At the HSE06 on r2SCAN geometries level, a Ga atom (bonded to 4 O at 1.81 to 1.90 Å) (the higher in coupling of 2 such) in InGaZnO4 (amorphous, low density, 4.75 g/cm³) (defect-free, quenched sample 1) (remark: such values missed their lab check; a learned potential made the glass; the sign means little, as η is near 1) shows a ⁷¹Ga quadrupole coupling C_Q (eQV_zz/h) of 18.5 MHz.
According to B2GP-PLYP-D3(BJ)//ωB97X-D3(BJ), the gas-phase ion-pair formation e⁻ + ZrCl2(NMe2)2 → ZrCl(NMe2)2⁺ + Cl⁻ + e⁻ (remark: not checked against measurements) has a thermochemical reaction threshold ΔE(0 K) of 7.63 eV.